* Cs2NaNF6 (Fm-3m), at 9 GPa: r2SCAN (remark: doubtful) hole mass (harmonic mean over directions) 6.460 m_e
* Cu5Zn4In (P4/mmm), +1.6% uniaxial strain along [110]: r2SCAN+SOC density of states within about 0.2 eV of the Fermi level 0.225 states/eV per atom
* LaSr3Pd (I4mm): HSE06 volume 44.9 Å³ per atom
* YCuSe2 (C2/m): LDA hole mass (harmonic mean over directions) 0.372 m_e
* Fe5CoNi2 (I4/mmm), -1% biaxial strain in the (001) plane: MEAM (force field) energy relative to the unstrained cell 1.530 meV/atom, mean in-plane stress, positive in tension -2.217 GPa
* bromine (P2_1/c): evGW0@r2SCAN calculated smallest direct gap 2.951 eV
* Al2In4N3As3 (Amm2): BEEF-vdW formation energy 0.17 eV per atom
* Hf5Zn3 (P4/mmm), -2% biaxial strain in the (001) plane: r2SCAN (remark: doubtful) energy relative to the unstrained cell 5.859 meV/atom
* Pd2CuSn (P4/mmm): MACE-MPA-0 (machine-learned potential) lowest optical phonon at the zone centre (negative if imaginary) 67.00 cm⁻¹
* SnIBr2 (C2/m), -2% biaxial strain in the (001) plane: LDA volume 34.9 Å³ per atom
* C2H4Se2 (Pna2_1): optB88-vdW calculated smallest direct gap 1.557 eV
* CaGeCl4 (C2/m), on the lattice of CaSnCl4: r2SCAN+rVV10 (remark: doubtful) electron effective mass 0.83 electron masses